Calculated properties

crystal, symmetry, system, theory, remark, result
baddeleyite-type hafnium oxide, -, "Ti–vacancy defect pair (Ti(Hf)–V(O)), charge 0, spin 1, on the O site with 3 Hf at a mean 2.08 Å, about C1 symmetry, nucleus: O with 3 Hf at 2.05 to 2.10 Å, 3.65 Å from the atom with the most spin", PBEsol on HSE06 geometries, -, Fermi contact hyperfine coupling a_iso of ¹⁷O -3.33 MHz; ¹⁷O anisotropic HFCC A_aniso (A∥ = A_iso + 2A_aniso) -1.08 MHz; quadrupolar coupling constant χ of oxygen-17 0.76 MHz; N↑ − N↓ in the atom's Voronoi cell 0.031 electrons
alpha-alumina, R3̄c, "Cl–vacancy defect pair (Cl(O)–V(O)), charge 0, spin 1/2, about C1 symmetry, nucleus: O with 4 Al at 1.82 to 2.01 Å, 2.62 Å from the atom with the most spin", r2SCAN on HSE06 geometries, in a test radical the isotropic part was over 25% off the all-electron value, Fermi contact hyperfine coupling a_iso of ¹⁷O -72.6 MHz; ¹⁷O anisotropic HFCC A_aniso (A∥ = A_iso + 2A_aniso) -7.75 MHz
monoclinic ZrO2, P21/c, "Mg on Zr's site, charge -1, spin 1/2, about C1 symmetry, nucleus: O with 3 Zr at 2.03 to 2.18 Å, 2.87 Å from the atom with the most spin", r2SCAN on HSE06 geometries, this charge is never the stable one; in a test radical the isotropic part was over 25% off the all-electron value, Fermi contact hyperfine coupling a_iso of ¹⁷O -7.30 MHz; ¹⁷O anisotropic HFCC A_aniso (A∥ = A_iso + 2A_aniso) -7.10 MHz
HfZrO₄ (HZO), Pc, "Ti dopant on a Hf site, polar orthorhombic phase, Hf and Zr in alternate (001) planes, charge +1, spin 1/2, about C1 symmetry, nucleus: O with 1 Ti at 1.89 Å, 1 Zr at 2.25 Å and 1 Hf at 2.52 Å, 2.29 Å from the atom with the most spin", PBEsol on HSE06 geometries, "a lower, rearranged state exists", Fermi contact hyperfine coupling a_iso of ¹⁷O -25.1 MHz; ¹⁷O anisotropic HFCC A_aniso (A∥ = A_iso + 2A_aniso) -52.3 MHz; quadrupolar coupling constant χ of oxygen-17 -4.96 MHz; N↑ − N↓ in the atom's Voronoi cell 0.345 electrons
Si2N2O, Cmc21, "O on N's site next to interstitial H, charge +1, spin 1/2, about C1 symmetry, nucleus: O with 3 Si at 1.77 to 1.80 Å, part of the defect, 2.9 Å from the atom with the most spin", r2SCAN on HSE06 geometries, this charge is never the stable one; in a test radical the isotropic part was over 25% off the all-electron value, Fermi contact hyperfine coupling a_iso of ¹⁷O 0.07 MHz; ¹⁷O anisotropic HFCC A_aniso (A∥ = A_iso + 2A_aniso) -0.72 MHz
quartz (silica), P3₂21, "P–vacancy defect pair (P(Si)–V(Si)), charge 0, spin 1/2, about C1 symmetry, nucleus: O with 2 Si at 1.67 Å, part of the defect, 2.86 Å from the atom with the most spin", PBEsol on HSE06 geometries, -, Fermi contact hyperfine coupling a_iso of ¹⁷O 0.65 MHz; ¹⁷O anisotropic HFCC A_aniso (A∥ = A_iso + 2A_aniso) -0.33 MHz; quadrupolar coupling constant χ of oxygen-17 -7.58 MHz; N↑ − N↓ in the atom's Voronoi cell -0.001 electrons
wurtzite ZnO, P63mc, "Si on Zn's site next to a vacancy of Zn, charge +2, spin 1, about Cs symmetry, nucleus: O with 4 Zn at 1.95 to 1.99 Å, 3.02 Å from the atom with the most spin, mean of 2 alike", r2SCAN on HSE06 geometries, in a test radical the isotropic part was over 25% off the all-electron value, Fermi contact hyperfine coupling a_iso of ¹⁷O -3.16 MHz; ¹⁷O anisotropic HFCC A_aniso (A∥ = A_iso + 2A_aniso) -4.33 MHz
MgO (magnesium oxide), -, "magnesium–oxygen divacancy (V(Mg)–V(O)), charge -1, spin 1/2, about C4v symmetry, nucleus: O with 6 Mg at 2.09 to 2.14 Å, 2.09 Å from the atom with the most spin, mean of 4 alike", DD-PBE0 on HSE06 geometries, -, Fermi contact hyperfine coupling a_iso of ¹⁷O -22.2 MHz; ¹⁷O anisotropic HFCC A_aniso (A∥ = A_iso + 2A_aniso) -3.61 MHz; quadrupolar coupling constant χ of oxygen-17 -0.46 MHz; N↑ − N↓ in the atom's Voronoi cell 0.025 electrons
hafnon (hafnium silicate), -, "Si vacancy, charge -1, spin 1/2, about C1 symmetry, nucleus: O with 1 O at 1.31 Å and 2 Hf at 2.17 to 2.30 Å, 1.31 Å from the atom with the most spin", r2SCAN on HSE06 geometries, in a test radical the isotropic part was over 25% off the all-electron value, Fermi contact hyperfine coupling a_iso of ¹⁷O -39.0 MHz; ¹⁷O anisotropic HFCC A_aniso (A∥ = A_iso + 2A_aniso) -47.6 MHz
cubic yttrium oxide, -, "O self-interstitial, charge +1, spin 1/2, about C1 symmetry, nucleus: O with 4 Y at 2.26 to 2.35 Å, 2.85 Å from the atom with the most spin", r2SCAN on HSE06 geometries, in a test radical the isotropic part was over 25% off the all-electron value, Fermi contact hyperfine coupling a_iso of ¹⁷O -7.10 MHz; ¹⁷O anisotropic HFCC A_aniso (A∥ = A_iso + 2A_aniso) -7.50 MHz
monoclinic gallium oxide, -, "N in an interstitial position, charge 0, spin 1/2, about C1 symmetry, nucleus: O with 3 Ga at 1.83 to 1.97 Å, 3.63 Å from the atom with the most spin", r2SCAN on HSE06 geometries, in a test radical the isotropic part was over 25% off the all-electron value, Fermi contact hyperfine coupling a_iso of ¹⁷O -9.67 MHz; ¹⁷O anisotropic HFCC A_aniso (A∥ = A_iso + 2A_aniso) -2.23 MHz
rutile titanium dioxide, -, "oxygen–titanium divacancy (V(O)–V(Ti)), charge -1, spin 1/2, about C1 symmetry, nucleus: O with 3 Ti at 1.93 to 2.00 Å, 2.65 Å from the atom with the most spin", r2SCAN on HSE06 geometries, this charge is never the stable one; in a test radical the isotropic part was over 25% off the all-electron value, Fermi contact hyperfine coupling a_iso of ¹⁷O -6.01 MHz; ¹⁷O anisotropic HFCC A_aniso (A∥ = A_iso + 2A_aniso) -4.41 MHz
tetragonal SrTiO3, I4/mcm, "Mg on Ti's site, charge -1, spin 1/2, about C1 symmetry, nucleus: O with 2 Ti at 1.88 to 2.03 Å and 2 Sr at 2.63 to 2.66 Å, 2.77 Å from the atom with the most spin", HSE06 hybrid DFT, this charge is never the stable one; some of the distortion may be the host's own, Fermi contact hyperfine coupling a_iso of ¹⁷O -1.75 MHz; ¹⁷O anisotropic HFCC A_aniso (A∥ = A_iso + 2A_aniso) -3.01 MHz; quadrupolar coupling constant χ of oxygen-17 -1.20 MHz; asymmetry of the EFG tensor 0.43; N↑ − N↓ in the atom's Voronoi cell 0.014 electrons; site-projected net spin of p character (PAW sphere) 0.014 electrons
A-type lanthanum oxide, -, "oxygen divacancy (V(O)–V(O)), charge -2, spin 1, on the O site with 6 La at a mean 2.73 Å and the O site with 4 La at a mean 2.39 Å, about Cs symmetry, nucleus: O with 4 La at 2.32 to 2.43 Å, 4.58 Å from the atom with the most spin, mean of 2 alike", HSE06 hybrid DFT, -, Fermi contact hyperfine coupling a_iso of ¹⁷O -0.70 MHz; ¹⁷O anisotropic HFCC A_aniso (A∥ = A_iso + 2A_aniso) -1.94 MHz; quadrupolar coupling constant χ of oxygen-17 0.94 MHz; asymmetry of the EFG tensor 0.71; N↑ − N↓ in the atom's Voronoi cell 0.040 electrons; site-projected net spin of p character (PAW sphere) 0.011 electrons